First-principles data

At the r²SCAN level, the P–O complex (P(Si)–O(i)) in alpha-quartz SiO2 (charge -1, atom: Si with 5 O at 1.67 to 1.84 Å and 1 P at 2.61 Å, 1.8 Å from the defect) shows a net Bader charge on Si in the ground state of 3.22 e and a change in Si Bader charge relative to the perfect crystal of -0.01 e. At the r2SCAN on r2SCAN+rVV10 geometries level, a surface Si atom (bonded to 3 Si, and to N of the adsorbate; 0.3 Å below the adsorbate-free surface's top heavy atom) beside intact adsorbed NMe3 on bare Si(100), with buckled dimers (p(2×2)) (coverage 0.85 per nm²) shows a Si Bader charge (ground state) of 0.24 e and a Bader charge on core-ionised Si, counting the hole's positive charge of -0.57 e. At the r²SCAN level, a carbon divacancy (Vac(C)–Vac(C)) in 4H-SiC [P63mc, #186] (4H polytype, charge +2, on the C site with 4 Si at 1.89 Å and the C site with 4 Si at 1.88 to 1.90 Å, atom: Si with 3 C at 1.84 to 1.87 Å, 2.0 Å from the defect) (remark: the vacancy's electrons may be shared out unevenly) shows a net Bader charge on Si in the ground state of 2.28 e and a change in Si Bader charge relative to the perfect crystal of -0.45 e. At the r2SCAN on r2SCAN+rVV10 geometries level, a surface Si atom (bonded to 3 N, and to C of the adsorbate; 0.2 Å below the adsorbate-free surface's top heavy atom; one of 3 alike) beside reacted GaMe3 (split into Ga (on N) and 3 × CH3 (on Si)) on bare (0001) β-Si3N4 (coverage 0.67 per nm²) (remark: the surface is metastable, as it has a lower form; other products may be lower) shows a Si Bader charge (ground state) of 2.98 e and a Bader charge on core-ionised Si, counting the hole's positive charge of 2.58 e. According to r2SCAN on r2SCAN+rVV10 geometries, a surface Si atom (bonded to Si and 2 Ge, and to O of the adsorbate; level with the adsorbate-free surface's top heavy atom) beside reacted benzaldehyde (turned into C7H7O (with H from the slab, on Si)) on dimerized (100) surface of Si0.5Ge0.5 with (2×1) periodicity and one hydrogen atom adsorbed on each dimer atom (coverage 0.82 per nm²) (remark: one random arrangement of the alloy; other products may be lower) has a Si Bader charge (ground state) of 1.06 e and a Bader charge on core-ionised Si, counting the hole's positive charge of 0.20 e. At the r2SCAN on r2SCAN+rVV10 geometries level, a surface Si atom (bonded to 2 Co, and to N of the adsorbate; 0.1 Å above the adsorbate-free surface's top heavy atom; one of 2 alike) beside adsorbed atomic N on clean CoSi2(111) surface with Si–Co–Si trilayer termination (coverage 0.91 per nm²) (remark: a bond of the surface opens) shows a Si Bader charge (ground state) of 1.03 e and a Bader charge on core-ionised Si, counting the hole's positive charge of 0.41 e. According to r2SCAN on r2SCAN+rVV10 geometries, a surface Si atom (bonded to 4 Ni and Si, and to Cl of the adsorbate; 0.1 Å above the adsorbate-free surface's top heavy atom) beside reacted PCl3 (split into Cl2P (on Ni and Si) and Cl (on Si)) on pristine (010) facet of Pnma NiSi (smallest lattice constant b) (coverage 0.89 per nm²) (remark: the thin slab distorts; the surface is metastable, as it has a lower form; other products may be lower) has a Si Bader charge (ground state) of 0.90 e and a Bader charge on core-ionised Si, counting the hole's positive charge of 0.11 e. According to r2SCAN on r2SCAN+rVV10 geometries, a Si atom (in ClH2Si; bonded to 2 H and Cl, and to 2 N of the surface) of the adsorbed product of the step N-H* + SiH2Cl2 → N-SiH2Cl* + HCl on NH2/H-terminated AlN(10-10) (one NH2 on each top-layer Al, one H on each top-layer N) (coverage 1.08 per nm²) (remark: the product may have lower forms) has a Si Bader charge (ground state) of 2.82 e, a Bader charge on core-ionised Si, counting the hole's positive charge of 2.24 e and a gain in QTAIM electron population of the adsorbate due to the core hole (exaggerates the charge transfer) of 0.54. According to r2SCAN on r2SCAN+rVV10 geometries, a Si atom (in C3H9Si; bonded to 3 C, and to O of the surface) of reacted SiHMe3 (split into C3H9Si (on O) and H (on Zr)) on clean (-111)-oriented monoclinic ZrO2 surface (coverage 0.75 per nm²) (remark: other products may be lower) has a Si Bader charge (ground state) of 2.90 e, a Bader charge on core-ionised Si, counting the hole's positive charge of 2.25 e and a gain in QTAIM electron population of the adsorbate due to the core hole (exaggerates the charge transfer) of 0.24. At the r²SCAN level, the Si–N complex (Si(Hf)–N(i)) in monoclinic HfO2 [P21/c, #14] (charge +1, atom: Si with 3 O at 1.62 to 1.65 Å and 1 N at 1.80 Å, part of the defect) shows a net Bader charge on Si in the ground state of 3.14 e. At the r2SCAN on r2SCAN+rVV10 geometries level, a Si atom (in ISi; bonded to I, and to O and Ru of the surface) of reacted SiI4 (split into ISi (on O and Ru) and 3 × I (on Ru)) on O(2×2)/Ru(0001) surface with hcp-site O at 1/4 ML coverage (coverage 0.99 per nm²) (remark: other products may be lower) shows a Si Bader charge (ground state) of 1.68 e, a Bader charge on core-ionised Si, counting the hole's positive charge of 0.99 e and a gain in QTAIM electron population of the adsorbate due to the core hole (exaggerates the charge transfer) of 1.35.